compound & space group & functional & formation energy per atom [eV/atom] & experiment \\
\hline
orthorhombic SrCoSb2S5 & Cmcm & DFT-r2SCAN & -0.8 & - \\
Mg2O(CN2) & P-4m2 & r2SCAN+rVV10 & -1.4 & - \\
monoclinic Zn3Sb2P4 & P2 & r2SCAN+rVV10 & -0.2 & - \\
rhombohedral HfO(NO3)2 (hafnium(IV) oxynitrate) & R-3 & r2SCAN+rVV10 & -1.3 & - \\
monoclinic IrPtSnSiSb & P21 & r2SCAN+rVV10 & -0.5 & - \\
tetragonal Y4TiSb5 & I4/m & r2SCAN+rVV10 & -1.2 & - \\
orthorhombic-I zirconium(IV) oxide & - & DFT-PBEsol & -3.5 & ZrO2 (phase not stated): formation enthalpy -1096.7 kJ/mol \\
AlNb3O6 & P1 & DFT-r2SCAN & -2.6 & - \\
orthorhombic Nb4Si & Cmcm & DFT-r2SCAN & -0.3 & - \\
trigonal CrGe4 & P-3m1 & DFT-r2SCAN & 0.0 & - \\
hexagonal FeCoP & P-62m & OFR2 & -0.5 & - \\
LaTa2NbN6 & C2/m & DFT-r2SCAN & -1.3 & - \\